First-principles data

Calculations on a shorted capacitor of wurtzite Al0.67Sc0.33N (0001) between Pt(111) electrodes (8 cation planes thick, ordered alloy with zigzag chains of the rarer cation, fcc Pt strained to fit the film, abrupt single-domain model, polarized from bottom to top, with one N vacancy in the outermost layer at the bottom interface, one per 55 Å², neutral cell, planes counted from the interface that the polarization points away from) with r2SCAN+rVV10 (remark: not checked against measurements) yield a band shift due to the defect at cation plane 1, relative to E$_{F}$ of -0.39 eV, a band shift due to the defect at cation plane 2, relative to E$_{F}$ of -0.17 eV, a band shift due to the defect at cation plane 3, relative to E$_{F}$ of -0.09 eV, a band shift due to the defect at cation plane 4, relative to E$_{F}$ of -0.08 eV, a band shift due to the defect at cation plane 5, relative to E$_{F}$ of -0.07 eV and a band shift due to the defect at cation plane 6, relative to E$_{F}$ of -0.05 eV.